First-principles data

## Li4Fe(As3O9)2·4H2O (space group P-1, triclinic)
r²SCAN+U results
density: 3.17 g/cm³
energy above competing phases: 53 meV/atom

## HfCu2Na2S4 (space group C2/m, monoclinic)
HSE results
calculated band gap: 0.92 eV

## Sc2AgSi2 (space group P4/mbm)
r²SCAN results
density: 4.74 g/cm³
energy above competing phases: 34 meV/atom
cohesive energy: 4.71 eV/atom
states at Fermi level: 0.51 per eV per atom

## InHf3N (space group Cmcm, orthorhombic)
the Boltzmann equation for a metal (on r²SCAN's electron-phonon coupling, with PBEsol's spin-orbit correction) results
mean free path of electrons at 300 K in r2SCAN, with any correction for spin-orbit coupling: 5.6 nm
phonon-limited resistivity at 300 K: 31.97 μΩ cm
resistivity at 300 K of a square wire 8 nm wide in r2SCAN, with any correction for spin-orbit coupling: 23.5 μΩ cm
Drude lifetime of the electrons at 300 K in r2SCAN, with any correction for spin-orbit coupling: 11.3 fs
ratio of the highest to the lowest resistivity by direction in r2SCAN, with any correction for spin-orbit coupling: 5.09
phonon-limited resistivity at 300 K along the best direction in r2SCAN, with any correction for spin-orbit coupling: 16.53 μΩ cm

## TiSn2O6 (space group P42/mnm)
r²SCAN results
lattice thermal conductivity along a at 300 K by the Boltzmann equation in r2SCAN: 17.64 W/(m K)
lattice thermal conductivity along b at 300 K by the Boltzmann equation in r2SCAN: 17.64 W/(m K)
lattice thermal conductivity along c at 300 K by the Boltzmann equation in r2SCAN: 21.09 W/(m K)
free path beyond which half of the heat is carried at 300 K by the Boltzmann equation in r2SCAN: 63.0 nm
mean lattice thermal conductivity with one isotope of each element at 300 K by the Boltzmann equation in r2SCAN: 19.25 W/(m K)
share of the heat-carrying phonons' scattering that is by four-phonon collisions at 300 K by the Boltzmann equation in r2SCAN: 3.6 %

## Al8CoTa2 (space group P4/mmm, tetragonal)
r²SCAN results
density: 6.27 g/cm³
energy above competing phases: 128 meV/atom
cohesive energy: 4.75 eV/atom
states at Fermi level: 0.46 per eV per atom

## Tl2ZnSnTe4 (space group I-42m)
r²SCAN+rVV10 results
density: 7.26 g/cm³
energy above competing phases: -3 meV/atom
cohesive energy: 2.86 eV/atom

## ZnBaO2 (space group P3121, trigonal)
B3LYP, of the electrons alone, at long wavelengths results
birefringence: 0.005
refractive index: 1.894

## Bi2MgTiO6 (space group R3)
r²SCANh results
net moment: 0.00 μB/atom

## L21-AlTiNi2
r²SCAN results
density: 6.39 g/cm³
energy above competing phases: -53 meV/atom
cohesive energy: 5.03 eV/atom
states at Fermi level: 0.83 per eV per atom
expt.: density 6.38 g/cm³ (DO3)

## MoNbS4 (space group R3m, rhombohedral)
rev-vdW-DF2 results
net moment: 0.00 μB/atom

## Y2MgCu2 (space group P4/mbm)
a calculation of the electrons' pair interaction (RPA screening on LDA's bands, with Morel-Anderson retardation) results
Coulomb repulsion μ* for phonons of 25 meV: 0.14